Calculated properties

transition-state theory on rev-vdW-DF2//r2SCAN+rVV10 gives the reaction SiCl4(g) + H* → SiCl3* + HCl(g) (exchange with a surface group; the two bonds swap partners) at a surface Si atom that is rebonded to a step on H-covered Si(001)-2×1 with rebonded SB steps (4.73 nm² cell) (remark: not checked against measurements; a lower path may exist) a log10 of the rate of crossing the barrier in s⁻¹ (from the gas at 1 Torr, per free site, 400 °C) of -8.3, a log10 of the rate of crossing the barrier in s⁻¹ (from the gas at 1 Torr, per free site, 600 °C) of -5.6, a log10 of the rate of crossing the barrier in s⁻¹ (from the gas at 1 Torr, per free site, 800 °C) of -4.0, a log10 of the rate of crossing the barrier in s⁻¹ (from the gas at 1 Torr, per free site, 1000 °C) of -2.8, a log10 of the rate constant of crossing the barrier in s⁻¹ (from the adsorbed state, 400 °C) of 0.2 and a log10 of the rate constant of crossing the barrier in s⁻¹ (from the adsorbed state, 600 °C) of 3.2.